scalar-relativistic Hartree-Fock gives an isolated pair of neutral He and Ta atoms (lowest electronic state found, head-on collision, by centre-of-mass energy) (remark: not checked against measurements; lacks spin-orbit coupling, which matters here) a r$_{min}$ at 1 eV of 1.736 Å, a r$_{min}$ at 3 eV of 1.457 Å, a r$_{min}$ at 10 eV of 1.186 Å, a r$_{min}$ at 30 eV of 0.934 Å and a r$_{min}$ at 100 eV of 0.668 Å.
RPBE + a wind-force scattering model gives the vacancy-mediated jump of one Ga solute atom into an adjacent vacant W site in wolfram (W) (Im-3m, cubic) (2.74 Å hop along (0.5, 0.5, 0.5) in fractional coordinates) (remark: the same calculation in r2SCAN missed its lab check; the calculated sign isn't robust; its sign is often wrong in transition metals) an electromigration wind-force coefficient K, Z*$_{wind}$ × ρ, with j parallel to the jump vector (negative = force in the direction of electron flow) of 25 micro-ohm cm.
r²SCAN+rVV10 gives an extra Au atom on the S side of free-standing Janus monolayer WSSe in the 2H phase (remark: not checked against measurements) a neutral defect formation energy referenced to fcc Au of 2.83 eV.
detailed balance with unit sticking on r²SCAN+rVV10//rev-vdW-DF2 gives CpH adsorbed on Si-terminated IrSi(011) (axes b < a < c) (remark: the same calculation in rev-vdW-DF2 missed its lab check on binding energies) a log10(k$_{des}$/s⁻¹) at 200 °C of -4.9, a log10(k$_{des}$/s⁻¹) at 300 °C of -0.8 and a log10(k$_{des}$/s⁻¹) at 400 °C of 2.0.
LAK on r²SCAN geometries predicts that a Ga atom (bonded to 4 O at 1.79 to 1.86 Å) in underdense amorphous InGaZnO$_4$ of density 5.24 g/cm³ (pristine structure from quench run 3) (remark: such values missed their lab check; a learned potential made the glass) has a C_Q(⁷¹Ga) of -16.1 MHz.
B2GP-PLYP-D3(BJ)//ωB97X-D3(BJ) gives the gas-phase ion-pair formation e⁻ + HfCp2(NH2)2 → HfCp2(NH2)⁺ + NH2⁻ + e⁻ (remark: not checked against measurements) a thermodynamic threshold energy at 0 K of 8.37 eV.
r²SCAN ΔSCF predicts that an In atom (neighbours O at 2.06, 2.08, 2.10, 2.16 and 2.18 Å; nearest metal Zn at 2.90 Å; 2.93 Å from the defect) at an O vacancy (charge +2; the missing O was bonded to 3 In; nearest metals In at 2.1 Å, In at 2.3 Å, In at 2.9 Å, Zn at 2.9 Å and Zn at 3.1 Å) in amorphous oxide of In and Zn in the atomic ratio 1:5 (remark: not checked against measurements; a learned potential made the glass; includes a lasting rearrangement of the glass; without the cell's charged background, about 0.2 eV higher per unit of positive charge) has an In 3d core-level shift (CLS) from the mean In binding energy in the pristine film of -0.44 eV.
B2GP-PLYP-D3(BJ)//ωB97X-D3(BJ) predicts that the gas-phase dissociative electron attachment e⁻ + SiMe2(SiMe3) → SiMe2⁻ + SiMe3 (remark: not checked against measurements) has a thermodynamic threshold energy at 0 K of 2.00 eV.
r²SCAN on r²SCAN+rVV10 geometries gives a C atom (in C8H12Pt; bonded to 2 H and Pt, and to Ru of the surface) of reacted Pt(MeCp)Me3 (split into C8H12Pt (on Al and Ru), CH3 (on Al and Ru) and H (on Ru)) on clean RuAl(110) slab (coverage 1.00 × 10¹⁴ cm⁻²) (remark: other products may be lower) an atoms-in-molecules (AIM) charge on C in the ground state of -0.22 e, a net Bader charge of the core-ionized carbon atom, core-hole charge included of -1.00 e and a core-hole-induced increase in the adsorbate's Bader electron count (overestimates CT) of 0.96.
PBEsol on HSE06 geometries gives substitutional Ir in diamond cubic elemental silicon (q = 0, S = 1/2, approximately C_3v symmetry) a total spin population on the Ir atoms of 0.16 electrons and a total spin population on the Si atoms of 0.84 electrons.
r²SCAN+rVV10//rev-vdW-DF2 predicts that the reaction IrCl(CO)3(g) + 1/2 H2(g) → Ir(s) + 3 CO(g) + HCl(g) (remark: this method missed its lab check, putting depositions too far uphill) has a reaction energy (electronic) of 2.02 eV, a Gibbs free energy of reaction at 200 °C and 1 bar partial pressure of each gas of 0.24 eV, a Gibbs free energy of reaction at 300 °C and 1 bar partial pressure of each gas of -0.10 eV and a Gibbs free energy of reaction at 400 °C and 1 bar partial pressure of each gas of -0.43 eV.
r²SCAN + a Boltzmann size-effect model gives NiAs-type IrSn (J ∥ [-12-10] on (10-11), single crystal, Fuchs-Sondheimer-type diffuse surfaces with p = 0) (remark: not checked against measurements; its bulk resistivity comes from a calculation that missed its lab check) a ρ$_{film}$ (5 nm, 295 K) of 18.3 micro-ohm cm, a ρ$_{film}$ (10 nm, 295 K) of 13.2 micro-ohm cm and a ρ$_{film}$ (20 nm, 295 K) of 10.5 micro-ohm cm.
RPBE gives O in an interstitial site at the coincidence boundary between TiSi$_2$(001) (C54 phase) and TiN(111) (Ti-terminated) (1.38 nm² per solute atom, 7:19 coincidence of surface unit cells, 4.2° in-plane rotation, strain in TiN of -3.1% and -3.6%, a-axis shortest and c-axis longest) (remark: the same calculation in r2SCAN missed its lab check; an idealized interface, with no sites tried inside the TiN; the host has moments that may be an artifact; the interface was relaxed in a higher electronic state; the conductor would break within itself first) a free-surface minus interface segregation energy per solute atom (Rice-Wang, negative = embrittling), with the solute on the TiSi$_2$ fracture surface of -0.52 eV.
HSE06 on r²SCAN+rVV10 geometries gives B3-type Al$_{0.83}$Sc$_{0.17}$N with Gd at 8.33% cation-site occupancy (zero pressure, one Al$_{36}$Sc$_8$Gd$_4$N$_{48}$ SQS) (remark: this method missed its lab check; 4f levels left out) a calculated band-gap energy (counting any defect levels) of 4.01 eV.
HSE06 predicts that Nb on Mo's site in free-standing monolayer MoSi2N4 (remark: such sites, shapes and spins missed their lab check) has a net spin polarization N_↑ − N_↓ in the -1 charge state of 0.0 μ_B, a d$_{min}$(Nb–N) in charge state -1 of 2.10 Å and a Bader charge of the Nb atom in charge state -1 of 2.09 e.
PBEsol predicts that the Σ51 (1 1 10)[1-10] symmetric tilt grain boundary in bcc Ta (remark: not checked against measurements) has a W$_{sep}$ (work of separation) of 4.70 J/m2.
LAK ΔSCF on r²SCAN geometries predicts that the mean line of the regular O atoms 3 to 5.5 Å from the metal in the monoclinic HfO2(010) in a stack of monoclinic HfO2(010) between Pt(111) electrodes (remark: one small model of the interface; the oxide's binding energies are probably too high) has an O 1s BE (vs. E$_F$, calibrated to one measured line) of 530.18 eV.
optB88-vdW//rev-vdW-DF2 gives the reaction TiBr4* + SiI3* → TiBr3* + SiBrI3* on Si-terminated TiSi(210) (axes b < c < a) (remark: this method puts whole depositions too far uphill; an adsorbate has partly split) a surface reaction energy ΔE, each adsorbate in its own cell of 0.42 eV.
PBEsol + Boltzmann transport with a constant mean free path gives ReSi (P213) (r2SCAN structure) (remark: not checked against measurements) a [ρ(B) − ρ(0)]/ρ(0) (orbital, B ⊥ J, mean of three axes, Bλ = 100 T nm) of 0.55 %, a [ρ(B) − ρ(0)]/ρ(0) (orbital, B ⊥ J, mean of three axes, Bλ = 1000 T nm) of 26 %, a three-axis-averaged longitudinal orbital magnetoresistance at Bλ = 100 T·nm of 0.18 % and a three-axis-averaged longitudinal orbital magnetoresistance at Bλ = 1000 T·nm of 8.2 %.
r2SCAN predicts that NaTl-type LiZn (Fd-3m, cubic) (r2SCAN-optimized geometry) has a ρ₀ × λ, isotropic constant electron mean free path of 8.48 ×10⁻¹⁶ Ω m².
r2SCAN gives a Ga atom (bonded to 4 O; 2.39 Å from the defect) at interstitial H (charge +1; as a hydroxyl; nearest metals Ga at 2.4 Å, Ga at 2.5 Å, Ga at 2.7 Å, Ga at 3.1 Å and Ga at 3.3 Å) in amorphous Ga2O3 (remark: such values missed their lab check; a learned potential made the glass; includes a lasting rearrangement of the glass) a C_Q(⁷¹Ga) of 31.8 MHz and an EFG asymmetry parameter η of 0.62.
RPBE//r²SCAN+rVV10 predicts that the reaction O-H* + Zr(NEtMe)4 → O-Zr(NEtMe)3* + HNEtMe (first ligand exchange) on hydroxylated (101) surface of α-cristobalite SiO$_2$, 4.9 OH nm⁻², all single silanols (surface cell area 1.63 nm²) (remark: r2SCAN+rVV10 missed its lab check on barriers; no saddle was found; other bonds change too) has an overall kinetic barrier for reaction and desorption (largest cumulative climb between any state and a later one) of 0.00 eV.
ωB97M-V//r²SCAN+rVV10 gives the reaction O-H* + O-HfCl3* → (O)2HfCl2* + HCl (later ligand exchange; following O-H* + HfCl4 → O-HfCl3* + HCl; the grafted Hf is bonded to two O and one OH of the surface; one surface proton has also moved) on hydroxylated monoclinic HfO2(001), with 7.6 bridging OH per nm² (1.06 nm² cell) (remark: not checked against measurements) a ΔE$_{rxn}$ (separated products, best site found) of 1.72 eV.
ωB97M-V without VV10//ωB97X-D3(BJ) predicts that gaseous ZnEt(OtBu) (name: (tert-butoxo)(ethyl)zinc) has a dipole moment of 1.35 D.